1. CoMnV6 (space group P4/mmm), neutral Co vacancy, 32 atoms per supercell, pure elements as reference: PBEsol formation energy E_f 3.9 eV
2. TlMgO6I (space group P312), neutral Mg self-interstitial, 27 atoms per supercell, pure elements as reference: PBEsol formation energy E_f -3.4 eV
3. La3GeN (space group C2/m), neutral La vacancy (13-fold site), 30 atoms per supercell, pure elements as reference: PET-MAD-S 1.6 (machine-learned potential) formation energy E_f 1.2 eV
4. ZnIr3Y2 (space group R-3m), neutral Ir vacancy, 24 atoms per supercell, pure elements as reference: MACE-MPA-0 (machine-learned potential) formation energy E_f 2.3 eV
5. Al2Ru3La5 (space group I2_13), neutral La vacancy (16-fold site), 40 atoms per supercell, pure elements as reference: PBEsol formation energy E_f 3.0 eV
6. Sc8Se (space group P-62m), neutral Sc vacancy (13-fold site), Se-rich case, periodic cell with 27 atoms: vdW-DF3-opt2 (remark: doubtful: it includes the strain energy of another functional's geometry) formation energy E_f 1.8 eV
7. CsP2H3O6 (space group P-1), neutral O vacancy (site 3 of 6), 24 atoms per supercell, pure elements as reference: HSE06 formation energy E_f 4.2 eV
8. MgScZn3 (space group P21/m), neutral Sc interstitial, 40-atom cell, from the pure elements: HSE06 (remark: doubtful: it includes the strain energy of another functional's geometry) formation energy E_f 2.1 eV
9. Y3AsTe2 (space group P-3m1), neutral Te vacancy, 54 atoms per supercell, pure elements as reference: PBEsol formation energy E_f 3.5 eV
10. PtBr2I2 (space group P-1), neutral antisite I on the Br sublattice (site 1 of 2), 30 atoms per supercell, pure elements as reference: rVV10 formation energy E_f 0.1 eV
11. ordered Sn0.25Ge0.75 (space group C2), neutral Sn vacancy (site 1 of 2), Sn-rich case, periodic cell with 36 atoms: r2SCAN formation energy E_f 2.9 eV
12. Pt2HfO6 (space group P-31m), neutral Pt vacancy, 27 atoms per supercell, pure elements as reference: PBEsol formation energy E_f 4.0 eV
13. Cs2NiCl5 (space group I4mm), neutral Cs vacancy, 32-atom cell, from the pure elements: SevenNet-l3i5 (machine-learned potential) formation energy E_f 4.9 eV
14. H8CdC4N6S4 (space group P-1), neutral antisite S on the C sublattice (2-fold site), 46 atoms per supercell, pure elements as reference: SCAN+rVV10 (remark: doubtful: it includes the strain energy of another functional's geometry) formation energy E_f 1.0 eV
15. Sc6S5 (space group C2/m), neutral S self-interstitial, S-rich case, periodic cell with 33 atoms: MS-PBEl (remark: doubtful: it includes the strain energy of another functional's geometry) formation energy E_f -3.4 eV
16. ZnCd2MgO4 (space group P2/m), neutral Zn vacancy, 32 atoms per supercell, pure elements as reference: r2SCAN formation energy E_f 5.1 eV
17. NiCr2B2 (space group P4/mbm), neutral antisite Cr on the Ni sublattice, 40 atoms per supercell, pure elements as reference: PBEsol formation energy E_f -0.2 eV
18. Ga6Fe6Hf (space group Immm), neutral Ga vacancy (site 1 of 3), 26 atoms per supercell, pure elements as reference: PBEsol formation energy E_f 2.0 eV
19. Sn3HfS5Se3 (space group Pm), neutral S vacancy (site 2 of 5), 36 atoms per supercell, pure elements as reference: HSE06+D3(BJ) (remark: doubtful: it includes the strain energy of another functional's geometry) formation energy E_f 3.4 eV
20. IrSr5Ba4 (space group I4/mmm), neutral Ir self-interstitial, 30 atoms per supercell, pure elements as reference: HSE06 (remark: doubtful: it includes the strain energy of another functional's geometry) formation energy E_f -0.2 eV
21. AlGa3In4Sb8 (space group Pm), neutral antisite In on the Ga sublattice (site 2 of 3), 32 atoms per supercell, pure elements as reference: PET-OMAD-S+D3(BJ) (machine-learned potential) formation energy E_f 0.2 eV
22. GaZn3Sr (space group I4mm), neutral Sr vacancy, 25 atoms per supercell, pure elements as reference: PET-OMat-S (machine-learned potential) formation energy E_f 2.6 eV
23. Ti6C5O (space group C2/m), neutral Ti vacancy (site 2 of 2), 36 atoms per supercell, pure elements as reference: PET-MAD-S 1.6 (machine-learned potential) formation energy E_f 6.8 eV
24. KIBr6 (space group P-1), neutral Br vacancy (next to 1 I), 24 atoms per supercell, pure elements as reference: PBEsol formation energy E_f 1.1 eV